Computed values

| Crystal | Symmetry | Case | Method | Remark | E_surf [J m⁻²] |
|---|---|---|---|---|---|
| Rb2WO3(TeO3) | P-43m | (111)-oriented surface | r2SCAN | may be polar | 0.62 |
| TaFeAs(111) surface | F-43m | no spin | r2SCAN | may be polar | 2.26 |
| LaBiFe2O6(02-21) surface | R3 | - | r2SCAN+U | - | 1.12 |
| Zn2GeP2Te(116) surface | I-4m2 | - | r2SCAN+rVV10 | - | 0.68 |
| antiperovskite tetracobalt nitride(111) surface | - | - | r2SCAN | - | 1.99 |
| CuPd3O4(211) surface | Pnnm | - | r2SCAN+rVV10 | - | 1.37 |
| antifluorite dirhodium phosphide(331) surface | - | - | r2SCAN | - | 1.89 |
| LiBeP(001) surface | P4/nmm | - | r2SCAN+rVV10 | - | 0.55 |
| Zr6Re2Os(010) surface | Cmcm | - | r2SCAN | - | 2.08 |
| Rh3InBi2(10-11) surface | P6/mmm | - | r2SCAN+rVV10 | - | 1.18 |
| Hf2CoRhSb2(101) surface | I-42d | no spin | r2SCAN | may be polar | 1.93 |
| BeB2S4(101) surface | I-4 | - | r2SCAN | may be polar | 0.67 |
| KSiAs(10-10) surface | P63mc | - | r2SCAN+rVV10 | - | 0.58 |
| HfZn2Al(221) surface | P4/mmm | - | PBEsol | - | 2.03 |
| PtZn4(100) surface | Cm | - | r2SCAN | - | 1.22 |
| Mg2Be8Se7S3 | P-4m2 | (201) surface | r2SCAN+rVV10 | - | 0.78 |